Calculated properties

crystal; system; method; remark; Si 2p3/2 BE (vs. E_vac of the adsorbate-free surface, one-point calibration to experiment) [eV]; XPS chemical shift of Si 2p3/2 from the substrate component [eV]
α-cristobalite SiO₂(101) slab terminated by 2.4 Me3SiO and 2.4 OH groups per nm² of surface; Si atom (bonded to 2 H, and to O of the surface) of intact adsorbed SiH2, adsorption density 0.61 nm⁻²; PBEsol ΔSCF on r2SCAN+rVV10 geometries; "its lab check passed, but had no case like this; one of several forms of this termination; at best metastable, as a reacted form is lower"; 105.13; -2.46